Simulation summary

ScOI (Pmmn) was studied in r2SCAN+D4, averaged at 300 K, where its direction-averaged hole mass equals 0.91 m₀.
CaBe₂N₂ (P-3m1, #164) was studied in r2SCAN with independent particles and HSE06's gap, where absorption reaches 1 per μm (remark: by direct transitions alone, 1.15 eV above the indirect gap), where its photon energy at α = 1 × 10⁴ cm⁻¹ equals 4.23 eV.
Within r2SCAN+rVV10, La₃InI₃ (Pm-3m, #221) is found to have a theoretical density of 5.62 g/cm³, a ΔE vs. competing phases of 7 meV atom⁻¹, a cohesive energy Ec of 4.09 eV/atom and a density of states at the Fermi level of 0.26 per eV per atom.
BeGeN₂ (P-4m2, #115) was studied in a calculation of effective masses (r2SCAN on HSE06's structure, without spin-orbit coupling), where its lowest hole effective mass in any crystal direction equals 0.74 m₀, its hole effective mass in the heaviest direction equals 0.94 m₀, its energy separation between the highest and second-highest valence bands at the VBM k-point equals 0.13 eV, its minimum CB to CB+1 separation ΔE_min around the CBM equals 0.21 eV and its smallest energy separation to the next band among states near the valence band maximum equals 0.07 eV.
Within hybrid DFT (HSE06), Rb2U2O7 (P21/c) is found to have a theoretical E_gap of 3.64 eV.
Within rev-vdW-DF2, K₃NaH₄ (Pm-3m, #221) is found to have a V/N of 20.4 Å³ per atom.
Within PBEsol, for the best-conducting or the mean polarisation, Cs6CdC48 (P2/m) (wavelength: 633, thickness: 10) is found to have a lowest plasmon energy ħω_p (highest-conductivity or averaged polarization) of 2.19 eV.
Within DFT (r2SCAN), SrPdBi (Pnma) is found to have a root-mean-square Fermi speed ⟨v_F²⟩^(1/2) of 4.27 10⁵ m/s and an intermediate-to-minimum plasma frequency ratio of 1.2.
Within PBEsol, from the Fermi surface, La₂Ru₂I (P6₃/mmc, #194) is found to have a mean plasma energy ħω_p of 2.25 eV.
Within DFT (r2SCAN), LiNbMoO6 (Pc) is found to have a formation enthalpy of -2.45 eV/atom.
Within DFT-PBEsol, NaInBi₂ (P4/mmm, #123) is found to have an αK_T (PBEsol, 300 K) of 3.13 MPa/K and an adiabatic temperature rise per unit pressure at 300 K (PBEsol) of 16.0 K/GPa.
Sm₄O₄S₃ (Amm2, #38) was studied in r2SCAN, for one domain at 0 K, where its magnitude of the longitudinal piezoelectric coefficient d33 along c equals 0.0 pC/N.